[r²SCAN] WNi4Al in F-43m (remark: doubtful): softest optical mode frequency at q = 0 (negative if unstable) = -64.88 cm^-1